[DFT-PBEsol] ThCs2Rb2O4 in C2/m, #12: elastic Debye temperature = 162.0 K
[DFT-r2SCAN] MoVW2 in F-43m: phonon-limited resistivity at 300 K = 4.4 μΩ cm
[DFT-r2SCAN] Pd2Ba2SiGe5 in Amm2, #38: bulk modulus = 77 GPa
[SCAN] MnPb2TeO6 in Fm-3m, #225, lattice parameters set to Ba2MnTeO6 values: calculated band gap = 1.06 eV
[TASK] Zn2PAt in I-42d: hole mass (harmonic mean over directions) = 0.328 m_e
[DFT-r2SCAN] CdPt4Ba in F-43m, #216: volume = 19.6 Å³/atom
[r2SCAN+D3(BJ)-ATM] CsLuSe2 in P63/mmc, on the lattice of CsLuS2 (remark: without LO-TO splitting): top optical phonon = 221 cm-1
[rVV10] GeBi2S4 in R-3m, at 1.5 GPa: volume = 24.4 Å³/atom
[DFT-r2SCAN] AgCu3Cl4 in I-42m, #121: lowest optical phonon at the zone centre (negative if imaginary) = 14.70 cm⁻¹
[DFT-r2SCAN] Zn3BeS4 in P-4m2, #115: static permittivity = 8.3
[mBEEF] Zn3Pd2Nb in P4mm, #99: density of states within about 0.2 eV of the Fermi level = 0.466 states/eV per atom
[r2SCAN+SOC] W4ZrSc in F-43m, #216, (111) in-plane biaxial strain of -2.25%: volume = 17.9 Å³/atom